At the r2SCAN on HSE06 geometries level, Mg on Hf's site next to Si on Hf's site in HfO2 in Pca21 (charge -1, spin 1/2, about C1 symmetry, nucleus: Hf with 7 O at 2.03 to 2.44 Å, 2.44 Å from the atom with the most spin) (remark: this charge is never the stable one; the electron may be partly the host's own) shows a net spin on the atom (in its Voronoi cell) of -0.004 electrons.

According to HSE06-D3//r2SCAN+rVV10, MgCp2 adsorbed on hydroxylated hexagonal La2O3(0001), with 10.0 OH per nm² (adsorbed as the whole molecule, 0.83 per square nanometre) (remark: not checked against measurements; partly dissociated, with a bond stretched by over 18%; one of several forms of this termination; the surface is metastable, as it has a lower form; a bond of the surface opens) has an adsorption energy (negative if bound) of -2.02 eV.

At the HSE level, Si$_\text{Zr}$-Al$_\text{Zr}$ in monoclinic ZrO$_2$ in #14 (charge 0, spin 1/2, about C1 symmetry, nucleus: O with 4 Zr at 2.14 to 2.36 Å, 2.51 Å from the atom with the most spin) (remark: a lower, rearranged state exists) shows a principal ¹⁷O hyperfine value (smallest in size) of -6.49 MHz, a principal ¹⁷O hyperfine value (middle in size) of -6.62 MHz, a principal ¹⁷O hyperfine value (largest in size) of -25.5 MHz and a core-polarization part of the isotropic ¹⁷O hyperfine coupling of 5.04 MHz.

At the RPBE//r2SCAN+rVV10 level, the removal of one surface atom as InI3(g) on bare InP(110) following iodine adsorption, 12.2 × 10¹⁴ cm⁻² I added (lateral cell area of 1.47 nm²) (remark: not checked against measurements; a lower structure may exist; a rebuilt layer, which a real surface needn't reach; an upper bound) shows a removal energy (at the easiest site found, with any ligands taken from the surface) of -0.97 eV.

At the rev-vdW-DF2//r2SCAN+rVV10 level, the etch step (*O)2SiF2 + CF2(g) → (*O)SiF2-CF2-*O (CF2 inserting into the Si-O back bond; once the site has reacted with 1 HF) on a-SiO$_2$ with a surface fluorine concentration of 4.1 at./nm² (starting coordination of one Si at the site: 2 F at 1.56, 1.57 Å + 2 O at 1.60, 1.60 Å, scissile bond 1.60 Å, A$_{cell}$ = 1.45 nm²) (remark: r2SCAN+rVV10 missed its lab check on barriers; one patch of a glass that a learned potential made; one site of one small amorphous model; the surface is metastable, as it has a lower form) shows an activation barrier (from the adsorbed state) of 0.48 eV, a transition-state energy (relative to the separated reactants) of 0.27 eV, a reverse barrier of 1.07 eV and an overall barrier (largest rise from any state to a later one) of 0.48 eV.

According to r2SCAN molecular dynamics, one impact of a neutral 25 eV Ar atom on pristine Si(100) in the p(2×2) asymmetric-dimer structure (impact at θ$_i$ = 55°, aimed 0.80 Å off the topmost Si and 1.31 Å off Si lying 1.4 Å below the top, slab held at 0 K, depths counted downward from the highest host atom, negative above it) (remark: one trajectory, not a mean) has a gain in potential energy (at 43.6 fs) of 2.15 eV, a gain in potential energy (at 72.8 fs) of 8.04 eV, a gain in potential energy (at 102.1 fs) of 11.00 eV, a gain in potential energy (at 131 fs) of 12.61 eV, a gain in potential energy (at 160.1 fs) of 10.52 eV and a gain in potential energy (at 201.3 fs) of 8.99 eV.

According to RPBE//rev-vdW-DF2, the surface reaction N$_2$O* → N$_2$* + O* on the (0001) face of ruthenium at an initial methylcyclopentadienyl (MeCp) coverage of 1.9 nm⁻² (simulation cell of 1.59 nm² in the surface plane) (remark: not checked against measurements) has a reaction energy (each species adsorbed separately) of -2.90 eV.

At the r²SCAN level, Al on Zr's site next to Ta on Hf's site in HfZrO4 in Pc (polar orthorhombic phase, Hf and Zr in alternate (001) planes, charge 0) shows a Bader charge of O (one atom 2.8 Å from the defect's centre) of -1.32 e, a Bader charge of O (one atom 3.2 Å from the defect's centre) of -1.31 e, a Bader charge of O (one atom 3.3 Å from the defect's centre) of -1.39 e, a Bader charge of O (one atom 3.7 Å from the defect's centre) of -1.41 e, a Bader charge of O (one atom 3.9 Å from the defect's centre, the lower in value of 2 sorts there) of -1.38 e and a Bader charge of O (one atom 3.9 Å from the defect's centre, the higher in value of 2 sorts there) of -1.30 e.